Formula  Symmetry  Case  Functional  Result
Au₃Ag₄  Immm  under uniaxial strain of +2.25% in the [100] direction, other dimensions fixed  r²SCAN  mean distance to the nearest neighbour 2.900 Å; shortest distance from Ag to its first shell of neighbours 2.895 Å; longest distance from Ag to its first shell of neighbours 2.969 Å
Cu₂FeSiS₄  Pmn2₁  up-up-down-down magnetic structure  GGA-PBEsol  mean distance to the nearest neighbour 2.192 Å
TiTlBr₆  R-3  in the TiInBr₆ lattice  r²SCAN  mean distance to the nearest neighbour 2.555 Å; mean distance from the Tl site to its 6 nearest neighbours 2.942 Å
Mn2Co5Pt  P4mm  +3% biaxial strain in the (110) plane, other dimensions held  GGA-PBEsol  mean distance to the nearest neighbour 2.466 Å; shortest distance from Mn to its first shell of neighbours 2.466 Å; longest distance from Mn to its first shell of neighbours 3.098 Å
silicon diselenide (SiSe₂)  P-3m1  biaxially strained by +2.25% in the (0001) plane, cell otherwise fixed  HSE06+D3  mean distance to the nearest neighbour 2.471 Å; shortest distance from Se to its first shell of neighbours 2.471 Å; longest distance from Se to its first shell of neighbours 2.471 Å
Ag₆Au₂In  Immm  in the Cu₂Ag₆In lattice  r²SCAN  mean distance to the nearest neighbour 2.845 Å; mean distance from the Au site to its 12 nearest neighbours 2.857 Å
VCu5  Cmmm  on the lattice of VIr5  GGA-PBEsol  mean distance to the nearest neighbour 2.674 Å; mean distance from the Cu site to its 12 nearest neighbours 2.690 Å
Ti₄TaCrB₄  P3m1  in the Ti₄TaCrC₄ lattice  GGA-PBEsol  mean distance to the nearest neighbour 2.103 Å; mean distance from the B site to its 6 nearest neighbours 2.135 Å
In₄Al₃Sb₄As₃  Imm2  in the Ga₄Al₃Sb₄As₃ lattice  r²SCAN  mean distance to the nearest neighbour 2.550 Å; mean distance from the In site to its 4 nearest neighbours 2.606 Å
Al₂B₆N₅P₃  P3m1  under uniaxial strain of +2% in the [1-100] direction, other dimensions fixed  r²SCAN  mean distance to the nearest neighbour 1.711 Å; shortest distance from B to its first shell of neighbours 1.551 Å; longest distance from B to its first shell of neighbours 1.967 Å
B2 RuGa  Pm-3m  biaxially strained by +1.5% in the (001) plane, cell otherwise fixed  r²SCAN  mean distance to the nearest neighbour 2.624 Å; shortest distance from Ga to its first shell of neighbours 2.624 Å; longest distance from Ga to its first shell of neighbours 2.624 Å
rock-salt InN  Fm-3m  -2.4% biaxial strain in the (001) plane, other dimensions held  GGA-PBEsol  mean distance to the nearest neighbour 2.269 Å; shortest distance from In to its first shell of neighbours 2.269 Å; longest distance from In to its first shell of neighbours 2.325 Å
NiRhCu3  Imm2  on the lattice of CoNiCu3  r²SCAN  mean distance to the nearest neighbour 2.458 Å; mean distance from the Rh site to its 12 nearest neighbours 2.531 Å
ordered GeSe₀.₂₅Te₀.₇₅  Cm  [010], [001] shear strain component = +3.6%  HSE  mean distance to the nearest neighbour 2.707 Å; shortest distance from Te to its first shell of neighbours 2.780 Å; longest distance from Te to its first shell of neighbours 3.404 Å
HfTaNbN₃  P3m1  in the VTaNbN₃ lattice  GGA-PBEsol  mean distance to the nearest neighbour 2.136 Å; mean distance from the Hf site to its 6 nearest neighbours 2.156 Å
NaNiTl2F6  I4/mmm  on the lattice of NaPdTl2F6  r²SCAN  mean distance to the nearest neighbour 2.156 Å; mean distance from the Ni site to its 6 nearest neighbours 1.903 Å
ordered Sn₀.₄Ge₀.₆S₀.₂Se₀.₈  R3m  biaxially strained by +2.4% in the (10-10) plane, cell otherwise fixed  HSE  mean distance to the nearest neighbour 2.686 Å; shortest distance from Se to its first shell of neighbours 2.648 Å; longest distance from Se to its first shell of neighbours 3.184 Å
Ni₂CuIn₄  R-3m  in the Ni₂AuIn₄ lattice  r²SCAN  mean distance to the nearest neighbour 2.604 Å; mean distance from the Cu site to its 8 nearest neighbours 2.730 Å
C₆H₁₆Ga₂Cl₄N₂  P-1  in the C₆H₁₆Al₂Cl₄N₂ lattice  HSE06+D3  mean distance to the nearest neighbour 1.318 Å; mean distance from the Ga site to its 4 nearest neighbours 2.071 Å
Mn2Fe3Co5  P4/mmm  -  GGA-PBEsol  mean distance to the nearest neighbour 2.413 Å; lattice constant a 2.430 Å; mean distance from the Co site to its 12 nearest neighbours 2.435 Å
Pd₃Sb₂S₈  P-3m1  in the Pd₃V₂S₈ lattice  r2SCAN+D3(BJ)  mean distance to the nearest neighbour 2.336 Å; mean distance from the Sb site to its 4 nearest neighbours 2.357 Å
Au5Al3  Cmmm  on the lattice of Pt5Al3  r²SCAN  mean distance to the nearest neighbour 2.633 Å; mean distance from the Au site to its first shell of neighbours 2.768 Å
Zr₂TaTe₆  C2/m  [100], [010] shear strain component = +1.5%  r2SCAN+D3(BJ)  mean distance to the nearest neighbour 2.844 Å; shortest distance from Zr to its first shell of neighbours 2.877 Å; longest distance from Zr to its first shell of neighbours 2.896 Å
ordered Zr₀.₅Ti₀.₅WC₂  C2/m  biaxially strained by +2.4% in the (001) plane, cell otherwise fixed  r²SCAN  mean distance to the nearest neighbour 2.180 Å; shortest distance from Ti to its first shell of neighbours 2.248 Å; longest distance from Ti to its first shell of neighbours 2.254 Å
Ti₂Cu₃  I4/mmm  [001], [100] shear strain component = +1.5%  GGA-PBEsol  mean distance to the nearest neighbour 2.562 Å; shortest distance from Ti to its first shell of neighbours 2.591 Å; longest distance from Ti to its first shell of neighbours 3.090 Å
MgBe₄SSe₄  R3m  biaxially strained by +3% in the (10-10) plane, cell otherwise fixed  r²SCAN  mean distance to the nearest neighbour 2.267 Å; shortest distance from Mg to its first shell of neighbours 2.478 Å; longest distance from Mg to its first shell of neighbours 2.657 Å
CdZn₅S₆  R3  under uniaxial strain of +4.5% in the [11-20] direction, other dimensions fixed  HSE  mean distance to the nearest neighbour 2.391 Å; shortest distance from S to its first shell of neighbours 2.365 Å; longest distance from S to its first shell of neighbours 2.562 Å
TiCl3  -  sheet, +4% uniaxial strain along a shortest lattice vector  r²SCAN  mean distance to the nearest neighbour 2.414 Å; height between the outermost atoms 2.784 Å; shortest distance from Ti to its first shell of neighbours 2.408 Å; longest distance from Ti to its first shell of neighbours 2.458 Å; transverse strain in the plane -0.593 %
InGaNSb  P3m1  in the InAlNSb lattice  r²SCAN  mean distance to the nearest neighbour 2.343 Å; mean distance from the Ga site to its first shell of neighbours 2.015 Å
Cs₄Hg₄Tl₄BiSb₃  R3m  in the Cs₄Na₄Tl₄BiSb₃ lattice  GGA-PBEsol  mean distance to the nearest neighbour 3.207 Å; mean distance from the Hg site to its first shell of neighbours 3.198 Å
In₂SiO₅  Pnma  in the Y₂SiO₅ lattice  r²SCAN  mean distance to the nearest neighbour 1.823 Å; mean distance from the In site to its first shell of neighbours 2.246 Å
Cu₂HgSnS₃Te  Cm  [001], [010] shear strain component = +5.4%  GGA-PBEsol  mean distance to the nearest neighbour 2.369 Å; shortest distance from S to its first shell of neighbours 2.256 Å; longest distance from S to its first shell of neighbours 2.612 Å